Simulation summary

When Ga8NP7 in P-4m2 is calculated with HSE06, the calculated band gap is 1.44 eV. We ran BEEF-vdW on Nb₂BaNaO₆ in P4/mmm and found that its enthalpy of formation is -2.75 eV/atom. When Pt₄Ru₃Fe in I4/mmm is calculated with HSE06 (remark: not the ground state; doubtful), the enthalpy of formation is -0.13 eV/atom. We ran r²SCAN50 on Al₂TlIn₂Sb₅ in Imm2 and found that its calculated minimum direct band gap is 2.233 eV. We ran GGA-PBEsol on BaCu3O4 in Cmmm and found that its magnetic moment is 0.06 μ_B/atom. We ran LDA on ordered BeCd₀.₅Zn₀.₅Se₂ in R3m and found that its mean atomic volume is 20.3 Å³ per atom. When In₆P₃AsSb₂ in P3m1 (-1.5% uniaxial strain along [1-100]) is calculated with HISS, the calculated band gap is 0.30 eV. We ran SCAN on BaBe2Sb2 in I4/mmm and found that its mean atomic volume is 24.4 Å³ per atom. When ordered Cs₁.₅Rb₀.₅NaP in P3m1 is calculated with HSE06 (remark: doubtful: it relaxed to a cell whose proportions differ from the given one's by over 8%), the highest Γ-point phonon frequency of the simulation cell is 183.4 cm-1. When Pt₂Mn₃ in P4/mmm (-1% uniaxial strain along [100]) is calculated with AM05 (remark: not the ground state; doubtful), the mean density of states in a window of roughly ±0.2 eV centred on EF is 0.857 states/eV per atom, the degree of spin polarisation around EF is 11.71 % and the largest single-site spin moment (m_max) is 3.610 μ_B. When BiAsSe₃ in R3m (at 1 GPa) is calculated with vdW-DF3-opt1, the calculated band gap is 0.35 eV. When MgSr₅Se₆ in C2/m is calculated with r²SCAN, the static k value is 16.0. We ran PET-OMAD-S+D3(BJ) (machine-learned potential) on TiCs₂IBr₄Cl in I4mm and found that its transverse wave speed cT in a polycrystalline solid is 1.438 km s⁻¹ and its Debye temperature from elastic wave velocities is 151.3 K. We ran GAM on Al₂GaPSb₂ in Imm2 and found that its mean atomic volume is 27.2 Å³ per atom. We ran r²SCAN+rVV10 on Zn₂AgZr₃ in P4/mmm (-0.8% biaxial strain in the (001) plane) and found that its calculated band gap is 0.00 eV. When Pt₂NbS₂Se₄ in P3m1 is calculated with rVV10, the elastic modulus C33 is 35.61 GPa, the elastic modulus C44 is 16.77 GPa and the νH is 0.261.